{"compound": "CsRbV2P4", "space_group": "F-43m", "method": "r2SCAN", "enthalpy of formation [eV per atom]": -0.4}
{"compound": "PtAl4Si", "space_group": "P4/mmm", "method": "PET-OMat-S (machine-learned potential)", "enthalpy of formation [eV per atom]": -0.5}
{"compound": "Mg2NiCu3", "space_group": "R-3m", "method": "PBEsol", "enthalpy of formation [eV per atom]": -0.2}
{"compound": "Sb3GaS3Se3", "space_group": "R3", "method": "SevenNet-l3i5 (machine-learned potential)", "remark": "doubtful: it relaxed to a cell whose proportions differ from the given one's by over 8%", "enthalpy of formation [eV per atom]": -0.3}
{"compound": "BaHfN2O8", "space_group": "C2/m", "method": "r2SCAN", "enthalpy of formation [eV per atom]": -1.4}
{"compound": "ScAgGa", "space_group": "Imm2", "method": "r²SCAN+SOC", "enthalpy of formation [eV per atom]": -0.5}
{"compound": "CGe3Si6", "space_group": "Imm2", "method": "LDA", "enthalpy of formation [eV per atom]": 0.3}
{"compound": "Ni5Au", "space_group": "P4/mmm", "method": "BEEF-vdW", "enthalpy of formation [eV per atom]": 0.1}
{"compound": "Al3GaN2AsSb", "space_group": "Pmm2", "method": "HSE06", "enthalpy of formation [eV per atom]": -0.5}
{"compound": "Al2BPAs2", "space_group": "P3m1", "method": "r2SCAN", "enthalpy of formation [eV per atom]": -0.2}
{"compound": "TaZr2", "space_group": "Cmmm", "method": "r2SCAN", "enthalpy of formation [eV per atom]": 0.2}
{"compound": "Au2InAg2Sb", "space_group": "P-4m2", "method": "r²SCAN+SOC", "remark": "doubtful: it includes the strain energy of another functional's geometry", "enthalpy of formation [eV per atom]": -0.1}
{"compound": "Tl2ThSnS4", "space_group": "P2/m", "method": "r2SCAN", "enthalpy of formation [eV per atom]": -1.2}
{"compound": "TaW2Nb", "space_group": "Pm", "method": "r2SCAN", "enthalpy of formation [eV per atom]": -0.1}
{"compound": "VCrNi8", "space_group": "P4/m", "method": "r2SCAN", "enthalpy of formation [eV per atom]": 0.0}
{"compound": "SrBiAs", "space_group": "Cmcm", "method": "PET-OMat-S (machine-learned potential)", "enthalpy of formation [eV per atom]": -0.7}